According to rev-vdW-DF2//r2SCAN+rVV10, β-Si3N4(0001) with 6.0 NH2 and 6.0 NH per nm², after replacing 0.7 NH2 per nm² by F (1.50 nm² cell) has a shift of the vacuum level from the unmodified surface, relative to the potential deep in the slab of 0.17 eV. According to RPBE//r2SCAN+rVV10, α-cristobalite SiO2(101) with 4.9 preadsorbed F and 0.6 subsequently adsorbed HF per square nanometer (1.63 nm² slab cell) (remark: a rebuilt layer, which a real surface needn't reach) has a shift of the vacuum level from the unmodified surface, relative to the potential deep in the slab of -0.23 eV.